First-principles data

crystal & space group & system & theory & result \\
\hline
tetragonal Sr2NbO4 & I4/mmm & substitutional In on the Nb site, 1 in 5 & r2SCAN+rVV10 & D(E) averaged from about 0.4 eV below to about 0.4 eV above EF 0.259 states/eV per atom \\
orthorhombic Ta5Nb3N8 & Amm2 & - & DFT-LDA & D(E) averaged from about 0.4 eV below to about 0.4 eV above EF 0.192 states/eV per atom \\
monoclinic TaS2 & C2/m & - & rev-vdW-DF2 & D(E) averaged from about 0.4 eV below to about 0.4 eV above EF 0.485 states/eV per atom \\
cubic Rh7Ni & Fm-3m & neutral Ni monovacancy, 32-atom cell & DFT (PBEsol) & D(E) averaged from about 0.4 eV below to about 0.4 eV above EF 1.419 states/eV per atom; spin polarization near the Fermi level -3.50 %; total spin magnetic moment of the cell 7.086 μ_B; largest atomic spin magnetic moment 0.865 μ_B \\
tetragonal CaY8 & I4/mmm & - & HSE06 hybrid DFT & D(E) averaged from about 0.4 eV below to about 0.4 eV above EF 1.454 states/eV per atom \\
cubic InNiSn & F-43m & substitutional Co on the Ni site, 1 in 8 & DFT (PBEsol) & D(E) averaged from about 0.4 eV below to about 0.4 eV above EF 0.429 states/eV per atom \\
orthorhombic PdAu2Ag5 & Pbam & - & DFT-LDA & D(E) averaged from about 0.4 eV below to about 0.4 eV above EF 0.297 states/eV per atom \\
tetragonal Ca2ZnNSb & P4/mmm & neutral antisite Zn on the Ca sublattice, 30-atom cell & v2-sregTM & D(E) averaged from about 0.4 eV below to about 0.4 eV above EF 0.126 states/eV per atom \\